First-principles data

## InGa2PSb2 in P3m1, under 4 GPa pressure
r²SCAN+SOC results
density of states within about 0.2 eV of the Fermi level: 0.065 states/eV per atom

## copper gold vanadium oxide (CuAuV2O6) in R3
BLYP results
volume: 13 Å³/atom

## MoMn3Ge2C2 in P3m1
GGA-PBEsol results
density of states within about 0.2 eV of the Fermi level: 0.602 states/eV per atom
spin polarisation near the Fermi level: -33.56 %
shear modulus (Hill average): 90.91 GPa
Young's modulus (Hill average): 237.6 GPa
elastic constant C11: 304.1 GPa
elastic constant C12: 133.0 GPa

## BaHfBi2O8 in C2/m
r²SCAN results
lowest optical phonon at the zone centre (negative if imaginary): 55.67 cm⁻¹

## Zr3C2N in I4/mmm
PET-OMAD-S (machine-learned potential) results
formation energy: -1.3 eV/atom

## YZnBC in P4/nmm
HSE results
bulk modulus: 121 GPa

## cesium potassium rubidium telluride (Cs2KRbTe2) in P-4m2
DFT-LDA results
volume: 49 Å³/atom

## MoRh in R-3m
DFT-LDA results
density of states within about 0.2 eV of the Fermi level: 0.887 states/eV per atom
mean Fermi velocity: 6.172 10⁵ m/s
energy relative to the Pmma structure: 180.0 meV/atom

## strontium manganese ruthenium arsenide (SrMnRuAs2) in F222
GGA-PBEsol results
remark: not the ground state
density: 6.945 g/cm³
mean distance to the nearest neighbour: 2.575 Å
lattice constant a: 5.613 Å
lattice constant b: 5.622 Å
lattice constant c: 11.93 Å
mean distance from the Ru site to its 4 nearest neighbours: 2.410 Å

## Ca2FeCo3Si2P2 in C2, (001) in-plane biaxial strain of +2.4%
PET-MAD-S 1.6 (machine-learned potential) results
remark: without LO-TO splitting
highest zone-center phonon: 388 cm-1

## Ti-Sn compound Ti3Sn in Pm-3m
PET-OMat-S (machine-learned potential) results
volume: 18 Å³/atom

## Ir-Ga-Al compound Ir3Ga2Al in P4/mmm
MACE-MPA-0 (machine-learned potential) results
lowest optical phonon at the zone centre (negative if imaginary): 70.89 cm⁻¹